Relaxed structures from a DFT study of these cases:
- the reaction Hf(CO)* + CO(g) → Hf(CO)2* at a top Hf atom (originally bonded to 6 F; already out on the surface, 6.3 Å from its lattice site) on fluorinated monoclinic HfO2(-111), with 18.3 F per nm²
- the reaction Hf(CO)2* + 4 F* → Hf vacancy + HfF4(CO)2(g) at a top Hf atom (originally bonded to 6 F; already out on the surface, 6.3 Å from its lattice site) on fluorinated monoclinic HfO2(-111), with 18.3 F per nm²
- the reaction Hf* + 4 F* → Hf vacancy + HfF4(g) at a top Hf atom (originally bonded to 6 F; already out on the surface, 6.3 Å from its lattice site) on fluorinated monoclinic HfO2(-111), with 18.3 F per nm²
- the reaction Hf* + 4 F* + 2 CO(g) → Hf vacancy + HfF4(CO)2(g) at a top Hf atom (originally bonded to 6 F; already out on the surface, 6.3 Å from its lattice site) on fluorinated monoclinic HfO2(-111), with 18.3 F per nm²
- a top Hf atom (originally bonded to 6 F; already out on the surface, 6.3 Å from its lattice site) carrying 1 CO on fluorinated monoclinic HfO2(-111), with 18.3 F per nm²
- a top Hf atom (originally bonded to 6 F; already out on the surface, 6.3 Å from its lattice site) carrying 2 CO on fluorinated monoclinic HfO2(-111), with 18.3 F per nm²

They can include metastable forms and reference structures, such as a clean host or a free molecule. Learned potentials proposed many of the starting structures, and made any amorphous part.

A slab (C2F48Hf36O50), relaxed in r2SCAN+rVV10 with the first 48 atoms held:
136
Lattice="11.8704 0 0 -4.9449 11.0328 0 0 0 30" pbc="T T F"
F 9.338 1.95 6.002
F 3.736 5.632 6
F -1.868 9.308 6
F 6.496 1.331 6.55
F 0.893 5.012 6.549
F 7.156 8.689 6.55
F 2.478 2.904 6.79
F 8.741 6.584 6.793
F 3.136 10.257 6.793
F -0.059 2.375 6.91
F 6.208 6.051 6.912
F 0.603 9.726 6.913
F 7.902 3.656 7.112
F 2.297 7.333 7.113
F -3.308 11.009 7.113
F 10.588 0.273 7.436
F 4.982 3.952 7.436
F -0.624 7.63 7.437
O 4.238 0.622 7.831
Hf 9.644 2.478 7.787
O -1.368 4.301 7.831
Hf 4.039 6.155 7.787
O 4.898 7.978 7.832
Hf -1.566 9.832 7.787
Hf 6.326 0.195 8.047
Hf 0.721 3.875 8.045
Hf 6.986 7.552 8.046
Hf 3.796 2.488 8.232
Hf -1.809 6.166 8.234
Hf 4.457 9.844 8.233
F 8.348 0.873 8.5
F 2.743 4.551 8.499
F -2.862 8.229 8.502
Hf 0.484 0.349 8.714
Hf 6.749 4.027 8.713
Hf 1.143 7.705 8.713
F 1.806 2.053 8.871
O 5.873 2.157 8.941
F 8.072 5.729 8.873
O 0.267 5.835 8.941
F 2.467 9.407 8.875
O 6.533 9.512 8.942
O -0.677 2.062 9.205
O 5.588 5.74 9.205
O -0.017 9.419 9.206
O 8.494 3.226 9.455
O 2.889 6.904 9.455
O -2.716 10.583 9.456
O 3.78 2.907 10.193
O -1.787 6.569 10.172
O 4.48 10.301 10.156
O 6.579 0.207 10.468
O 1.007 3.851 10.53
O 7.274 7.556 10.465
O 0.216 0.26 10.8
O 6.48 3.943 10.815
O 0.872 7.611 10.821
Hf 5.457 2.004 11.112
Hf -0.069 5.647 11.118
Hf 6.149 9.316 11.067
O 4.871 7.774 11.184
O 4.196 0.418 11.287
Hf -0.28 2.301 11.256
O -1.37 4.083 11.323
Hf 5.967 5.989 11.293
Hf 0.372 9.673 11.304
Hf 8.541 3.504 11.52
O 4.029 5.357 11.538
Hf 2.929 7.144 11.518
Hf -2.673 10.834 11.486
O 9.651 1.695 11.592
O -1.58 9.039 11.553
Hf 8.337 0.122 11.687
Hf -2.856 7.453 11.698
Hf 2.769 3.794 11.839
O 8.025 5.547 12
O 2.409 9.244 11.97
O 1.75 1.806 12.078
O 7.224 1.908 12.275
O 1.668 5.593 12.33
O -3.977 9.26 12.305
O -1.182 6.54 12.625
O 5.1 10.2 12.601
O 4.459 2.862 12.708
O 5.962 6.263 13.34
F -0.217 2.501 13.37
O 0.455 9.99 13.374
O 3.447 7.574 13.513
O 8.693 3.667 13.611
O -2.304 10.903 13.633
O 8.041 0.014 13.873
O -3.24 7.337 13.86
O 2.287 3.591 13.979
F 0.824 7.451 13.977
Hf 7.649 5.385 14.112
Hf 2.202 9.108 14.09
O 0.202 0.011 14.237
Hf 1.478 1.62 14.195
F -0.095 4.975 14.284
Hf 7.676 2.101 14.441
Hf -3.525 9.317 14.445
F 6.166 8.696 14.452
Hf 5.168 10.7 14.528
F 5.669 1.294 14.623
O 6.432 3.77 14.575
Hf -1.205 6.828 14.591
F 9.752 1.615 14.766
Hf 4.481 3.383 14.778
O 3.903 5.278 14.945
Hf 1.783 5.491 14.929
Hf 4.815 7.059 15.022
O -1.531 8.788 15.026
Hf -0.622 10.637 15.073
F 3.347 1.639 15.162
F 9.335 5.547 15.446
F 3.942 9.256 15.38
F 6.69 6.235 15.709
F 1.141 9.625 15.737
F 2.576 7.23 15.751
F -2.74 10.785 15.998
F 0.739 1.732 16.121
F 0.122 6.512 16.092
F 7.708 1.856 16.325
F 7.636 9.061 16.354
F 1.742 4.426 16.48
F 5.775 10.822 16.516
F 4.69 3.147 16.656
F 4.525 0.084 16.908
F 4.937 7.499 16.884
Hf -4.247 10.989 17.526
C 2.486 1.533 18.292
F -3.114 10.003 18.691
F -0.153 1.083 18.786
C 6.162 9.389 18.799
O 3.176 2.198 18.866
O 5.594 8.735 19.506

A slab (C2F48Hf36O50), relaxed in r2SCAN+rVV10 with the first 48 atoms held:
136
Lattice="11.8704 0 0 -4.9449 11.0328 0 0 0 30" pbc="T T F"
F 9.338 1.95 6.002
F 3.736 5.632 6
F -1.868 9.308 6
F 6.496 1.331 6.55
F 0.893 5.012 6.549
F 7.156 8.689 6.55
F 2.478 2.904 6.79
F 8.741 6.584 6.793
F 3.136 10.257 6.793
F -0.059 2.375 6.91
F 6.208 6.051 6.912
F 0.603 9.726 6.913
F 7.902 3.656 7.112
F 2.297 7.333 7.113
F -3.308 11.009 7.113
F 10.588 0.273 7.436
F 4.982 3.952 7.436
F -0.624 7.63 7.437
O 4.238 0.622 7.831
Hf 9.644 2.478 7.787
O -1.368 4.301 7.831
Hf 4.039 6.155 7.787
O 4.898 7.978 7.832
Hf -1.566 9.832 7.787
Hf 6.326 0.195 8.047
Hf 0.721 3.875 8.045
Hf 6.986 7.552 8.046
Hf 3.796 2.488 8.232
Hf -1.809 6.166 8.234
Hf 4.457 9.844 8.233
F 8.348 0.873 8.5
F 2.743 4.551 8.499
F -2.862 8.229 8.502
Hf 0.484 0.349 8.714
Hf 6.749 4.027 8.713
Hf 1.143 7.705 8.713
F 1.806 2.053 8.871
O 5.873 2.157 8.941
F 8.072 5.729 8.873
O 0.267 5.835 8.941
F 2.467 9.407 8.875
O 6.533 9.512 8.942
O -0.677 2.062 9.205
O 5.588 5.74 9.205
O -0.017 9.419 9.206
O 8.494 3.226 9.455
O 2.889 6.904 9.455
O -2.716 10.583 9.456
O 3.786 2.919 10.19
O -1.796 6.561 10.176
O 4.483 10.298 10.163
O 6.587 0.209 10.473
O 0.999 3.846 10.507
O 7.278 7.556 10.476
O 0.213 0.257 10.806
O 6.483 3.946 10.812
O 0.869 7.616 10.814
Hf 5.458 2.004 11.111
Hf -0.07 5.641 11.106
Hf 6.155 9.314 11.076
O 4.87 7.772 11.187
O 4.196 0.42 11.266
Hf -0.268 2.301 11.258
O -1.373 4.082 11.331
Hf 5.968 5.989 11.28
Hf 0.362 9.676 11.298
Hf 8.544 3.498 11.521
Hf 2.92 7.132 11.5
O -1.585 9.038 11.54
Hf -2.677 10.851 11.5
O 9.649 1.691 11.592
O 4.042 5.357 11.553
Hf 8.343 0.127 11.688
Hf -2.846 7.458 11.714
Hf 2.762 3.786 11.84
O 8.009 5.539 12.025
O 2.411 9.24 11.965
O 1.749 1.831 12.069
O 7.225 1.914 12.28
O 1.669 5.588 12.274
O -3.976 9.258 12.319
O -1.154 6.544 12.635
O 5.093 10.178 12.631
O 4.454 2.844 12.703
F -0.246 2.482 13.346
O 5.958 6.309 13.348
O 0.439 9.98 13.369
O 3.43 7.552 13.514
O 8.718 3.661 13.631
O -2.289 10.891 13.606
O 8.047 0.029 13.881
O -3.223 7.322 13.866
O 2.322 3.619 14.002
Hf 7.667 5.378 14.121
F 0.887 7.42 14.057
Hf 2.181 9.144 14.056
O 0.19 0.006 14.255
Hf 1.452 1.631 14.254
F -0.043 4.968 14.315
Hf 7.682 2.104 14.45
O 6.426 3.772 14.505
F 6.201 8.689 14.492
Hf -3.5 9.335 14.459
F 5.666 1.286 14.647
Hf -1.18 6.807 14.602
Hf 5.194 10.69 14.553
Hf 4.484 3.339 14.774
F 9.743 1.576 14.906
Hf 4.803 7.038 14.906
O 3.956 5.259 14.955
Hf 1.815 5.45 15.036
O -1.487 8.754 15.008
Hf -0.671 10.63 15.108
F 3.344 1.617 15.201
F 3.93 9.207 15.34
F 9.33 5.543 15.468
F 6.619 6.17 15.733
F 1.17 9.653 15.727
F 0.691 2.169 15.912
F 2.722 7.146 15.869
F -2.801 10.693 15.92
F 0.14 6.486 16.138
F 7.652 1.976 16.345
F 7.793 8.613 16.357
F 1.875 4.502 16.64
F 5.814 10.369 16.557
F 4.756 3.164 16.653
F 5.189 7.757 16.909
F -0.474 11.014 16.957
Hf 6.483 8.939 17.967
C -3.902 10.913 18.303
O 1.65 0.768 18.606
F 7.897 8.184 18.991
F 5.518 9.957 19.244
C 5.454 7.199 19.52
O 5.06 6.471 20.272

A slab (C2F48Hf36O50), relaxed in r2SCAN+rVV10 with the first 48 atoms held:
136
Lattice="11.8704 0 0 -4.9449 11.0328 0 0 0 30" pbc="T T F"
F 9.338 1.95 6.002
F 3.736 5.632 6
F -1.868 9.308 6
F 6.496 1.331 6.55
F 0.893 5.012 6.549
F 7.156 8.689 6.55
F 2.478 2.904 6.79
F 8.741 6.584 6.793
F 3.136 10.257 6.793
F -0.059 2.375 6.91
F 6.208 6.051 6.912
F 0.603 9.726 6.913
F 7.902 3.656 7.112
F 2.297 7.333 7.113
F -3.308 11.009 7.113
F 10.588 0.273 7.436
F 4.982 3.952 7.436
F -0.624 7.63 7.437
O 4.238 0.622 7.831
Hf 9.644 2.478 7.787
O -1.368 4.301 7.831
Hf 4.039 6.155 7.787
O 4.898 7.978 7.832
Hf -1.566 9.832 7.787
Hf 6.326 0.195 8.047
Hf 0.721 3.875 8.045
Hf 6.986 7.552 8.046
Hf 3.796 2.488 8.232
Hf -1.809 6.166 8.234
Hf 4.457 9.844 8.233
F 8.348 0.873 8.5
F 2.743 4.551 8.499
F -2.862 8.229 8.502
Hf 0.484 0.349 8.714
Hf 6.749 4.027 8.713
Hf 1.143 7.705 8.713
F 1.806 2.053 8.871
O 5.873 2.157 8.941
F 8.072 5.729 8.873
O 0.267 5.835 8.941
F 2.467 9.407 8.875
O 6.533 9.512 8.942
O -0.677 2.062 9.205
O 5.588 5.74 9.205
O -0.017 9.419 9.206
O 8.494 3.226 9.455
O 2.889 6.904 9.455
O -2.716 10.583 9.456
O 3.785 2.918 10.192
O -1.796 6.562 10.175
O 4.484 10.299 10.16
O 6.584 0.208 10.472
O 1 3.844 10.507
O 7.279 7.556 10.476
O 0.214 0.258 10.806
O 6.483 3.946 10.812
O 0.869 7.616 10.814
Hf 5.456 2.006 11.112
Hf -0.067 5.64 11.104
Hf 6.155 9.313 11.072
O 4.87 7.771 11.186
O 4.196 0.42 11.271
Hf -0.267 2.302 11.258
O -1.373 4.083 11.326
Hf 5.967 5.989 11.284
Hf 0.361 9.674 11.298
Hf 8.545 3.5 11.521
Hf 2.922 7.13 11.504
O -1.586 9.039 11.54
Hf -2.677 10.854 11.5
O 9.65 1.69 11.595
O 4.044 5.355 11.557
Hf 8.341 0.128 11.681
Hf -2.845 7.456 11.712
Hf 2.763 3.786 11.844
O 8.01 5.541 12.023
O 2.411 9.238 11.964
O 1.751 1.831 12.076
O 7.224 1.915 12.277
O 1.669 5.587 12.27
O -3.975 9.26 12.316
O -1.151 6.543 12.634
O 5.088 10.17 12.62
O 4.456 2.845 12.707
F -0.24 2.509 13.338
O 5.959 6.312 13.353
O 0.433 9.968 13.371
O 3.434 7.548 13.525
O 8.713 3.663 13.628
O -2.289 10.882 13.614
O 8.043 0.03 13.866
O -3.22 7.325 13.863
O 2.331 3.627 14.01
Hf 7.664 5.378 14.121
F 0.891 7.419 14.064
Hf 2.186 9.141 14.053
O 0.184 0.018 14.228
Hf 1.442 1.641 14.263
F -0.034 4.978 14.328
Hf 7.675 2.101 14.442
Hf -3.505 9.341 14.446
O 6.426 3.766 14.518
F 6.212 8.703 14.497
Hf 5.188 10.703 14.532
F 5.655 1.279 14.641
Hf -1.177 6.808 14.599
Hf 4.479 3.337 14.782
F 9.745 1.591 14.87
Hf 4.813 7.041 14.936
O 3.963 5.261 14.984
O -1.494 8.753 15.022
Hf 1.824 5.457 15.055
Hf -0.675 10.627 15.102
F 3.333 1.606 15.21
F 3.924 9.226 15.337
F 9.333 5.547 15.467
F 6.626 6.158 15.732
F 1.182 9.669 15.726
F 0.659 2.212 15.889
F 2.726 7.159 15.885
F -2.857 10.674 15.937
F 0.133 6.505 16.149
F 7.66 1.883 16.334
F 7.808 8.543 16.373
F 5.796 10.405 16.529
F 4.768 3.119 16.65
F 1.869 4.514 16.659
F 5.232 7.799 16.875
F -0.509 10.948 16.967
Hf 6.572 9.036 17.937
C -2.898 9.198 18.72
C 4.221 9.395 18.76
F 6.707 10.577 19.04
O 3.165 9.557 19.086
F 6.592 7.666 19.238
O -1.877 9.334 19.152
